Calculated properties

We ran LAK ΔSCF on r2SCAN geometries on the nearest metal to an H on metal at an O vacancy holding one H (charge +1) in low-density non-crystalline InGaZnO4 (mass density 5.24 g/cm³) (remark: not checked against measurements; a learned potential made the glass; without the cell's charged background, about 0.2 eV higher per unit of positive charge; some sites include a lasting rearrangement of the glass) and found that its core-level In 3d binding-energy shift (relative to its element's mean in the defect-free film, mean over 4 sites where that is In) is 0.13 eV, its core-level In 3d binding-energy shift (relative to its element's mean in the defect-free film, lowest of 4 sites where that is In) is -0.07 eV and its core-level In 3d binding-energy shift (relative to its element's mean in the defect-free film, highest of 4 sites where that is In) is 0.46 eV.